Computed values

GaNbO4 (P2/c), electrons; r²SCAN with spin–orbit coupling; (PF/τ)_max (300 K) 20 ×10¹⁰ W/(m K² s); (PF/τ)_max (600 K) 45 ×10¹⁰ W/(m K² s); (PF/τ)_max (900 K) 58 ×10¹⁰ W/(m K² s)
ScIr$_{3}$Si$_{7}$ (No. 167), n-type conduction; HSE06 with spin–orbit coupling; (PF/τ)_max (300 K) 10 ×10¹⁰ W/(m K² s); (PF/τ)_max (600 K) 26 ×10¹⁰ W/(m K² s); (PF/τ)_max (900 K) 33 ×10¹⁰ W/(m K² s)
Y(SeO3)F (P21/c), holes; r²SCAN with spin–orbit coupling; (PF/τ)_max (300 K) 15 ×10¹⁰ W/(m K² s); (PF/τ)_max (600 K) 19 ×10¹⁰ W/(m K² s); (PF/τ)_max (900 K) 19 ×10¹⁰ W/(m K² s)
CaPdSeO$_{6}$ (No. 149), holes; r²SCAN with spin–orbit coupling; (PF/τ)_max (300 K) 12 ×10¹⁰ W/(m K² s); (PF/τ)_max (600 K) 20 ×10¹⁰ W/(m K² s); (PF/τ)_max (900 K) 22 ×10¹⁰ W/(m K² s)
Sr2AgCuSe2F2 (P-4m2), holes; HSE06 with spin–orbit coupling; (PF/τ)_max (300 K) 9.1 ×10¹⁰ W/(m K² s); (PF/τ)_max (600 K) 25 ×10¹⁰ W/(m K² s); (PF/τ)_max (900 K) 40 ×10¹⁰ W/(m K² s)
ordered Mg$_{0.75}$Cd$_{0.25}$S (No. 215), n-type conduction; r²SCAN with spin–orbit coupling; (PF/τ)_max (300 K) 2.1 ×10¹⁰ W/(m K² s); (PF/τ)_max (600 K) 5.7 ×10¹⁰ W/(m K² s); (PF/τ)_max (900 K) 10 ×10¹⁰ W/(m K² s)
Sr2CaPN (P4/mmm), electrons; HSE06 with spin–orbit coupling; (PF/τ)_max (300 K) 2.8 ×10¹⁰ W/(m K² s); (PF/τ)_max (600 K) 10 ×10¹⁰ W/(m K² s); (PF/τ)_max (900 K) 21 ×10¹⁰ W/(m K² s)
beta-tridymite SiO$_{2}$, n-type conduction; r²SCAN with spin–orbit coupling; (PF/τ)_max (300 K) 3.4 ×10¹⁰ W/(m K² s); (PF/τ)_max (600 K) 9.2 ×10¹⁰ W/(m K² s); (PF/τ)_max (900 K) 17 ×10¹⁰ W/(m K² s)
Rb$_{2}$B$_{12}$H$_{12}$ (No. 202), n-type conduction; r²SCAN with spin–orbit coupling; (PF/τ)_max (300 K) 3.1 ×10¹⁰ W/(m K² s); (PF/τ)_max (600 K) 8.4 ×10¹⁰ W/(m K² s); (PF/τ)_max (900 K) 15 ×10¹⁰ W/(m K² s)
Pt$_{2}$NiGe (No. 69), n-type conduction; HSE06 with spin–orbit coupling; (PF/τ)_max (300 K) 1.7 ×10¹⁰ W/(m K² s); (PF/τ)_max (600 K) 3.5 ×10¹⁰ W/(m K² s); (PF/τ)_max (900 K) 6.3 ×10¹⁰ W/(m K² s)
Ag$_{3}$TaTe$_{4}$ (No. 215), n-type conduction; HSE06 with spin–orbit coupling; (PF/τ)_max (300 K) 13 ×10¹⁰ W/(m K² s); (PF/τ)_max (600 K) 23 ×10¹⁰ W/(m K² s); (PF/τ)_max (900 K) 28 ×10¹⁰ W/(m K² s)
YScWO$_{6}$ (No. 163), holes; HSE06 with spin–orbit coupling; (PF/τ)_max (300 K) 26 ×10¹⁰ W/(m K² s); (PF/τ)_max (600 K) 32 ×10¹⁰ W/(m K² s); (PF/τ)_max (900 K) 32 ×10¹⁰ W/(m K² s)